Simulation summary

Task: estimate the LDA result for the TiNiGe2 (100) surface in Pmn21 (3.9 Å slab).
Answer: density of states within about 0.2 eV of the Fermi level 0.651 states/eV per atom

Q: What does PET-OMat-S (machine-learned potential) give for an As_S center (next to 3 Zr) in ZrMoS4 in P-6m2 (1/16 substitution) (remark: doubtful: it includes the strain energy of another functional's geometry)?
A: The substitution energy is 2.31 eV.